Computed values

SiZrO4 in No. 119, Ti at the Zr position (Ti_Zr), -3.6% biaxial strain in the (001) plane (indexed on the ordered cell), 1 in 5 by MACE-MPA-0 (machine-learned potential) => energy of substitution -0.14 eV
PbSiGe2 in R3m, Bi substituting for Pb, 1 in 7 by DFT (PBEsol) => energy of substitution 0.11 eV